DFT results

ordered WSe0.5Te1.5 (space group P21/m) was studied in GW (G₀W₀@PBEsol), where its theoretical minimum direct band gap equals 1.165 eV. Within HSE06, a neutral O vacancy (next to 1 Sn and 3 Zn) in CdZn3Sn2O8 (space group R-3m) (28-atom cell, from the pure elements) (remark: doubtful: it includes the strain energy of another functional's geometry) is found to have a formation energy of 2.84 eV.